Calculated properties

- amorphous In-Zn oxide (In:Zn = 1:2), Zn atom (bonded to 4 O; 3.86 Å from the defect) at an O vacancy (charge 0; the missing O was bonded to 3 Zn; nearest metals Zn at 1.5 Å, Zn at 1.7 Å, Zn at 1.7 Å, Zn at 2.9 Å and Zn at 3.2 Å): HSE06 on r2SCAN geometries (remark: such values missed their lab check; a learned potential made the glass) quadrupole coupling C_Q of ⁶⁷Zn 16.0 MHz
- non-crystalline In–Ga–Zn oxide with [In]:[Ga]:[Zn] = 4:2:3, Zn atom (bonded to 5 O; 3.58 Å from the defect) at an O vacancy holding one H (charge -1; as H on metal; the missing O was bonded to 1 In, 1 Ga and 1 Zn; nearest metals Ga at 1.8 Å, Zn at 2.5 Å, In at 2.6 Å, Zn at 3.0 Å and In at 3.5 Å): LAK on r2SCAN geometries (remark: such values missed their lab check; a learned potential made the glass; it may ionize in a larger cell; metals trap two of the electrons, and in HSE06 such forms are almost never as stable as charge +1; the sign means little, as η is near 1) quadrupole coupling C_Q of ⁶⁷Zn -12.9 MHz
- amorphous Ga-Zn-O with Ga:Zn = 5:1, Zn atom (bonded to 5 O; to 4 O without the defect; 3.38 Å from the defect) at an O vacancy (charge +2; the missing O was bonded to 2 Ga and 1 Zn; nearest metals Zn at 2.2 Å, Ga at 2.4 Å, Ga at 2.9 Å, Zn at 3.3 Å and Ga at 3.3 Å): r²SCAN (remark: such values missed their lab check; a learned potential made the glass; includes a lasting rearrangement of the glass) quadrupole coupling C_Q of ⁶⁷Zn 16.6 MHz, field-gradient asymmetry η 0.12
- amorphous Ga-Zn-O with Ga:Zn = 1:1, Zn atom (bonded to 5 O at 1.92 to 2.36 Å), defect-free, melt-quenched sample 4: r2SCAN with semicore states (remark: such values missed their lab check; a learned potential made the glass) quadrupole coupling C_Q of ⁶⁷Zn 16.5 MHz
- amorphous In-Zn-O with In:Zn = 2:1, Zn atom (bonded to 4 O at 1.94 to 2.03 Å), defect-free, melt-quenched sample 8: r2SCAN with semicore states (remark: such values missed their lab check; a learned potential made the glass) quadrupole coupling C_Q of ⁶⁷Zn -22.3 MHz
- non-crystalline In–Ga–Zn oxide with [In]:[Ga]:[Zn] = 1:4:1, Zn atom (bonded to 4 O at 1.90 to 1.99 Å), defect-free, melt-quenched sample 7: LAK on r2SCAN geometries (remark: such values missed their lab check; a learned potential made the glass) quadrupole coupling C_Q of ⁶⁷Zn -16.6 MHz
- a-InGaZnO4 (cooling rate 270 K/ps), Zn atom (bonded to 4 O; 1.78 Å from the defect) at an O vacancy with one H 4.0 Å away (charge +1; as H on metal; the missing O was bonded to 1 In and 2 Zn; the metals nearest to the vacant site are Zn at 1.8 Å, In at 2.2 Å, Zn at 2.3 Å, In at 2.8 Å and Ga at 3.1 Å): LAK on r2SCAN geometries (remark: such values missed their lab check; a learned potential made the glass; includes a lasting rearrangement of the glass) quadrupole coupling C_Q of ⁶⁷Zn -20.3 MHz
- non-crystalline In–Ga–Zn oxide with [In]:[Ga]:[Zn] = 1:3:6, Zn atom (bonded to 4 O; 3.75 Å from the defect) at an O vacancy (charge 0; the missing O was bonded to 2 Ga and 1 Zn; nearest metals Ga at 1.0 Å, Ga at 2.0 Å, Zn at 2.4 Å, Zn at 3.1 Å and Zn at 3.6 Å): LAK on r2SCAN geometries (remark: such values missed their lab check; a learned potential made the glass) quadrupole coupling C_Q of ⁶⁷Zn 18.4 MHz
- non-crystalline In–Ga–Zn oxide with [In]:[Ga]:[Zn] = 2:1:2, Zn atom (bonded to 4 O; 2.28 Å from the defect) at interstitial H (charge +1; as a hydroxyl; nearest metals Zn at 2.3 Å, Ga at 2.5 Å, Zn at 2.5 Å, In at 2.7 Å and Ga at 2.9 Å): r²SCAN (remark: such values missed their lab check; a learned potential made the glass) quadrupole coupling C_Q of ⁶⁷Zn 24.8 MHz, field-gradient asymmetry η 0.80
- amorphous In-Zn-O with In:Zn = 1:5, Zn atom (bonded to 4 O; 3.09 Å from the defect) at an O vacancy holding one H (charge +1; as H on metal; the missing O was bonded to 4 Zn; nearest metals Zn at 1.9 Å, Zn at 2.0 Å, Zn at 2.1 Å, Zn at 3.1 Å and Zn at 3.1 Å): LAK on r2SCAN geometries (remark: such values missed their lab check; a learned potential made the glass) quadrupole coupling C_Q of ⁶⁷Zn 32.0 MHz
- amorphous Ga-Zn-O with Ga:Zn = 2:1, Zn atom (bonded to 4 O at 1.91 to 2.18 Å), defect-free, melt-quenched sample 6: LAK on r2SCAN geometries (remark: such values missed their lab check; a learned potential made the glass) quadrupole coupling C_Q of ⁶⁷Zn 51.5 MHz
- amorphous Ga-Zn oxide (Ga:Zn = 1:2), Zn atom (bonded to 4 O; 2.76 Å from the defect) at interstitial H (charge -1; as a hydroxyl; nearest metals Ga at 2.3 Å, Zn at 2.4 Å, Ga at 2.6 Å, Ga at 2.7 Å and Zn at 2.8 Å): r²SCAN (remark: such values missed their lab check; a learned potential made the glass; it may ionize in a larger cell; metals trap two of the electrons, and in HSE06 such forms are almost never as stable as charge +1) quadrupole coupling C_Q of ⁶⁷Zn -7.0 MHz, field-gradient asymmetry η 0.34
- non-crystalline In–Ga–Zn oxide with [In]:[Ga]:[Zn] = 2:3:1, Zn atom (bonded to 5 O; 3.74 Å from the defect) at interstitial H (charge -1; as H on metal; nearest metals Ga at 1.5 Å, Ga at 2.5 Å, Ga at 2.7 Å, In at 2.9 Å and In at 3.2 Å): HSE06 on r2SCAN geometries (remark: such values missed their lab check; a learned potential made the glass; usually not the lowest form at this charge) quadrupole coupling C_Q of ⁶⁷Zn 23.2 MHz
- amorphous Ga-Zn-O with Ga:Zn = 1:5, Zn atom (bonded to 4 O at 1.96 to 2.17 Å), defect-free, melt-quenched sample 7: r2SCAN with semicore states (remark: such values missed their lab check; a learned potential made the glass) quadrupole coupling C_Q of ⁶⁷Zn 27.3 MHz
- non-crystalline In–Ga–Zn oxide with [In]:[Ga]:[Zn] = 5:1:3, Zn atom (bonded to 4 O; 2.81 Å from the defect) at an O vacancy (charge +2; the missing O was bonded to 2 In and 2 Zn; nearest metals In at 2.1 Å, Zn at 2.4 Å, In at 2.6 Å, Zn at 2.8 Å and Zn at 2.8 Å): r²SCAN (remark: such values missed their lab check; a learned potential made the glass; includes a lasting rearrangement of the glass) quadrupole coupling C_Q of ⁶⁷Zn 15.5 MHz, field-gradient asymmetry η 0.07
- non-crystalline In–Ga–Zn oxide with [In]:[Ga]:[Zn] = 1:2:1, Zn atom (bonded to 4 O; 3.18 Å from the defect) at an O vacancy holding one H (charge -1; as H on metal; the missing O was bonded to 1 In, 1 Ga and 1 Zn; nearest metals In at 1.6 Å, Zn at 1.9 Å, Ga at 2.1 Å, Ga at 3.1 Å and Ga at 3.3 Å): LAK on r2SCAN geometries (remark: such values missed their lab check; a learned potential made the glass; it may ionize in a larger cell; metals trap two of the electrons, and in HSE06 such forms are almost never as stable as charge +1; includes a lasting rearrangement of the glass) quadrupole coupling C_Q of ⁶⁷Zn 51.7 MHz
- non-crystalline In–Ga–Zn oxide with [In]:[Ga]:[Zn] = 2:1:3, Zn atom (bonded to 4 O; 3.67 Å from the defect) at an O vacancy holding two H (charge +2; as one H on metal and a hydroxyl; the missing O was bonded to 3 In and 1 Zn; nearest metals In at 2.0 Å, Zn at 2.3 Å, In at 2.4 Å, In at 2.8 Å and Zn at 2.8 Å): HSE06 on r2SCAN geometries (remark: such values missed their lab check; a learned potential made the glass; the sign means little, as η is near 1) quadrupole coupling C_Q of ⁶⁷Zn -20.2 MHz
- amorphous In-Zn oxide (In:Zn = 5:1), Zn atom (bonded to 4 O at 1.92 to 2.06 Å), defect-free, quenched sample 6: r2SCAN with semicore states (remark: such values missed their lab check; a learned potential made the glass) quadrupole coupling C_Q of ⁶⁷Zn -23.5 MHz
- non-crystalline In–Ga–Zn oxide with [In]:[Ga]:[Zn] = 3:1:2, Zn atom (bonded to 5 O and 1 H; to 5 O without the defect; 1.81 Å from the defect) at an O vacancy with one H 2.3 Å away (charge -1; as H on metal; the missing O was bonded to 3 In and 1 Ga; the metals nearest to the vacant site are Ga at 1.8 Å, In at 2.1 Å, In at 2.3 Å, In at 2.7 Å and Zn at 3.0 Å): HSE06 on r2SCAN geometries (remark: such values missed their lab check; a learned potential made the glass; the structure isn't a minimum in HSE06; it may ionize in a larger cell; metals trap two of the electrons, and in HSE06 such forms are almost never as stable as charge +1) quadrupole coupling C_Q of ⁶⁷Zn -16.3 MHz
- amorphous In-Zn-O with In:Zn = 1:3, Zn atom (bonded to 4 O at 1.93 to 2.14 Å), defect-free, melt-quenched sample 7: r2SCAN with semicore states (remark: such values missed their lab check; a learned potential made the glass) quadrupole coupling C_Q of ⁶⁷Zn 21.8 MHz
- non-crystalline In–Ga–Zn oxide with [In]:[Ga]:[Zn] = 1:3:2, Zn atom (bonded to 4 O; 3.29 Å from the defect) at an O vacancy (charge +2; the missing O was bonded to 3 Ga and 1 Zn; nearest metals Ga at 2.1 Å, Ga at 2.3 Å, Ga at 2.3 Å, Zn at 2.4 Å and Ga at 3.0 Å): LAK on r2SCAN geometries (remark: such values missed their lab check; a learned potential made the glass) quadrupole coupling C_Q of ⁶⁷Zn 47.8 MHz
- non-crystalline In–Ga–Zn oxide with [In]:[Ga]:[Zn] = 5:1:6, Zn atom (bonded to 4 O; 3.59 Å from the defect) at an O vacancy (charge 0; the missing O was bonded to 2 In and 2 Zn; nearest metals In at 1.7 Å, Zn at 1.7 Å, In at 2.4 Å, Zn at 2.7 Å and Zn at 3.1 Å): LAK on r2SCAN geometries (remark: such values missed their lab check; a learned potential made the glass) quadrupole coupling C_Q of ⁶⁷Zn 17.7 MHz
- non-crystalline In–Ga–Zn oxide with [In]:[Ga]:[Zn] = 1:1:4, Zn atom (bonded to 4 O at 1.95 to 2.04 Å), defect-free, melt-quenched sample 5: r2SCAN with semicore states (remark: such values missed their lab check; a learned potential made the glass; the sign means little, as η is near 1) quadrupole coupling C_Q of ⁶⁷Zn 18.0 MHz
- amorphous In-Zn-O with In:Zn = 1:1, Zn atom (bonded to 4 O at 1.93 to 2.06 Å), defect-free, melt-quenched sample 6: LAK on r2SCAN geometries (remark: such values missed their lab check; a learned potential made the glass) quadrupole coupling C_Q of ⁶⁷Zn 18.0 MHz